First-principles data

MACE-MPA-0 (machine-learned potential) gives a neutral Se-on-W antisite defect (Se<sub>W</sub>) (site 2 of 2) in MoW<sub>2</sub>NbSe<sub>8</sub> in Pmm2 (24-atom cell, μ<sub>i</sub> = μ<sub>i</sub>(pure element)) (remark: doubtful: it includes the strain energy of another functional's geometry) a formation energy E<sub>f</sub> of 3.81 eV. PET-OMat-S (machine-learned potential) predicts that a neutral Ni-on-Si antisite (next to 1 Ni, 3 Pd and 6 Si) in PdNiSi4 in R-3m (24-atom cell, from the pure elements) (remark: doubtful: it relaxed to a cell whose proportions differ from the given one's by over 8%) has a formation energy E<sub>f</sub> of -0.31 eV. DFT (r2SCAN) predicts that a neutral Sn-on-Si antisite defect (Sn<sub>Si</sub>) (next to 2 Si and 2 Sn) in Sn<sub>6</sub>Ge<sub>3</sub>Si<sub>5</sub> in P1 (28-atom cell, μ<sub>i</sub> = μ<sub>i</sub>(pure element)) has a formation energy E<sub>f</sub> of 0.17 eV. DFT-LDA gives a neutral C-on-Si antisite defect (C<sub>Si</sub>) (site 3 of 4) in TaSi<sub>4</sub>C<sub>5</sub> in P3m1 (40-atom cell, μ<sub>i</sub> = μ<sub>i</sub>(pure element)) (remark: doubtful: it includes the strain energy of another functional's geometry) a formation energy E<sub>f</sub> of 4.07 eV.